IrAl3 (P63/mmc), Na3As-type structure, in tension along [2-1-10], other stresses relaxed; DFT (r2SCAN) (remark: not checked against measurements; in r2SCAN an instability sets in before the peak); ε_eng at peak tensile stress 22.5 %